First-principles data

rev-vdW-DF2 run on Ru(acac)3 adsorbed on bare Ru(0001), molecular adsorption, coverage 0.63 nm⁻² (remark: partly dissociated, with a bond stretched by over 18%) finished: shortest adsorbate Ru–surface Ru bond length = 2.64 Å